First-principles data

zirconium disilicide (Cmcm, orthorhombic), unsupported nanowire of diameter 1.56 nm with its axis along [001], made, 42-atom Zr14Si28 repeat unit by DFT-r2SCAN (remark: partly reconstructed from the ideal cut) => density of states at the Fermi level 0.453 states/(eV atom)
α-quartz silicon dioxide (P3_221, trigonal), nearest-neighbor C_Si–Ge_Si pair, μ_tot(q = +1) = 1 μB, μ_tot(q = 0) = 0 μB by DFT-HSE06 (remark: other motions may carry the capture; one vibration describes it poorly; from an extrapolated curve; such barriers missed their lab check, and real ones can be far lower) => Marcus capture barrier (electron capture at charge +1) 2.01 eV